DFT results

| Compound | Case | Theory | Remark | Result |
|---|---|---|---|---|
| zinc-blende SiGe | point defect Ni_Si, atomically ordered alloy, global-minimum geometry for each charge state q | DFT-r2SCAN | not checked against measurements | min eig(P_ij), elastic dipole tensor, q = +1, E_F − E_VBM = 0 (positive for expansion) -4.5 eV; middle principal elastic dipole moment at charge +1, Fermi level at VBM (sign convention: positive expands the crystal) -4.5 eV; P_max(q = +1, E_F = E_VBM), largest eigenvalue of the elastic dipole tensor (positive = expansion) 1.9 eV |
| hydroxylated wurtzite ZnO(10-10) with 3.0 on-top OH, 3.0 μ-OH and 3.0 H₂O per square nanometre | surface O atom (bonded to H, and to Si of the adsorbate; accepting an H bond from O, donating an H bond to Cl; 0.9 Å above the adsorbate-free surface's top heavy atom) beside reacted SiMe3Cl (split into C3H10OSi (with OH from the slab, with no bond to the surface) and Cl (on Zn)), adsorbed at an areal density of 0.75/nm² | r²SCAN+rVV10 | other products may be lower | interatomic distance between bonded O and H atoms 0.97 Å; r(O_surf–Si_ads) 1.68 Å; length of the hydrogen bond accepted from oxygen, measured between H and the acceptor 1.75 Å; H-to-acceptor separation in the H bond donated to chlorine 2.26 Å |